Simulation summary

When the reaction OMe* + BuSH → SBu* + MeOH (BuSH = butanethiol) on (101) surface of α-cristobalite SiO2 at a coverage of 4.9 OCH3 nm⁻² (1.63 nm² supercell, gas pressure 10 Pa) is calculated with transition-state theory on rev-vdW-DF2//r²SCAN+rVV10 (remark: this method missed its lab check on sticking probabilities), the Arrhenius E_a of the reaction from the adsorbed state at 250 °C is 1.91 eV, the log k (base 10, k in s⁻¹) for the surface reaction from the adsorbed state at 250 °C is -7.2, the log10(k_−1/s⁻¹) for the reverse step at 250 °C is -2.8 and the log10 of the reaction probability at 250 °C is -21.4. We ran transition-state theory on optB88-vdW//r²SCAN+rVV10 on the reaction N-H* + Hf(NMe2)4 → N-Hf(NMe2)3* + HNMe2 (Hf(NMe2)4 = tetrakis(dimethylamido)hafnium) at a full inhibitor layer of butylamine (bound by BuNH2 → C4H11N*; 1.7 per nm²), less one molecule per cell, on amorphous Si3N4 surface with 4.3 NH2 nm⁻² and 4.3 NH nm⁻² (1.16 nm² supercell, gas pressure 10 Pa) (remark: not checked against measurements; its edge-sharing tetrahedra may be unusually reactive; one patch of a glass that a learned potential made; the slab has a lower form; with estimated vibrations) and found that its Arrhenius E_a of the reaction from the adsorbed state at 250 °C is 0.38 eV, its log k (base 10, k in s⁻¹) for the surface reaction from the adsorbed state at 250 °C is 9.4 and its log10 of the reaction probability at 250 °C is -0.1. We ran transition-state theory on optB88-vdW//r²SCAN+rVV10 on the reaction HfCl4 → HfCl3* + Cl* at a full inhibitor layer of trimethoxy(phenyl)silane (bound by SiPh(OMe)3 → SiC9H13O3* + ½ H2; 1.3 per nm²) on clean tungsten (110) surface (1.48 nm² supercell, gas pressure 10 Pa) (remark: not checked against measurements; with estimated vibrations) and found that its Arrhenius E_a of the reaction from the adsorbed state at 250 °C is 0.43 eV, its log k (base 10, k in s⁻¹) for the surface reaction from the adsorbed state at 250 °C is 9.0, its log10(k_−1/s⁻¹) for the reverse step at 250 °C is 1.1 and its log10 of the reaction probability at 250 °C is 0.0.